* FrBiSe2 (R-3m): r2SCAN+rVV10 shifted to the HSE06 gap refractive index n (λ → ∞) 2.96, ε<sub>∞</sub> 8.77, n(589 nm) 3.56, long-wavelength Δn 0.241, Δn(589 nm) 0.511, optical absorption edge at 1 μm⁻¹ (direct transitions only) 2.19 eV